First-principles data

According to DFT (LDA), TaFe4Zn in F-43m has a volume of 11.6 Å³/atom.

According to PET-OMAD-S (machine-learned potential), LaCaTeSe in P4mm (superlattice with 2/2 periodicity) has a volume of 29.2 Å³/atom.